We ran mBEEF on Sc2BaTe4O12 (space group P-1) (uniaxial strain ε = -3.6% along [100]) and found that its computed band gap is 3.97 eV.

We ran HSE06 on Pd2PtFe2Mn (space group P4mm) and found that its computed band gap is 0.00 eV.

We ran PBEsol+DMFT on Ni3In2As (space group R-3m) (with the lattice vectors of Mg2Ni3As) and found that its largest lasting moment of a d shell in the paramagnet is 0.046 μB, its largest instantaneous moment of a d shell is 0.949 μB and its mass enhancement of the quasiparticles is 1.220.

We ran r2SCAN on Rh8Ru (space group I4/mmm) (under biaxial strain of -2% in the (001) plane) and found that its lattice constant a is 7.908 Å, its lattice constant c is 3.867 Å, its density is 12.69 g/cm³, its mean distance to the nearest neighbour is 2.611 Å, its shortest distance from Rh to its first shell of neighbours is 2.602 Å and its longest distance from Rh to its first shell of neighbours is 2.720 Å.

When a sheet of WNbTe4 (ε_yy = +2%, other strain components zero, y in-plane and ⊥ shortest lattice vector) is calculated with r2SCAN, the density of states within about 0.2 eV of the Fermi level is 0.589 states/eV per atom, the energy relative to the unstrained cell is 3.219 meV/atom and the uniaxial stress, positive in tension is 1.543 N/m.

When Pd2BaSi (space group P6_3/mmc) is calculated with PET-OMAD-S (machine-learned potential), the volume is 22.1 Å³/atom.

When Tl2Cu2CaBa2O8 (space group I4/mmm) is calculated with r2SCAN, the lattice constant a is 3.845 Å, the lattice constant c is 30.00 Å, the density is 7.325 g/cm³, the mean distance to the nearest neighbour is 2.109 Å, the shortest distance from Cu to its first shell of neighbours is 1.923 Å and the longest distance from Cu to its first shell of neighbours is 1.923 Å. In the lab, Tl2Cu2CaBa2O8 (I4/mmm) shows a = 3.855, c = 29.318 Å (O8+delta) and a density of 7.46 g/cm³.

When GaAl4NP4 (space group Imm2) (uniaxial strain ε = +1% along [001]) is calculated with r2SCAN, the computed band gap is 0.90 eV.

We ran HSE06 on PbS (lead monosulfide) (space group I4/mmm) and found that its computed band gap is 0.72 eV. Experiment gives PbS (galena, Fm-3m) a band gap of 0.4 eV.

We ran LDA on AgYPo2 (space group Fd-3m) (remark: doubtful: it includes the strain energy of another functional's geometry) and found that its formation energy is -0.51 eV/atom.

When Al4NiRu3 (space group Cmmm) is calculated with HSE06, the computed band gap is 0.00 eV.

We ran PBEsol on Mn2Mg5Ga (space group Pbam) and found that its density of states within about 0.4 eV of the Fermi level is 0.578 states/eV per atom, its spin polarisation near the Fermi level is -37.34 % and its largest spin moment on one atom is 3.469 μB.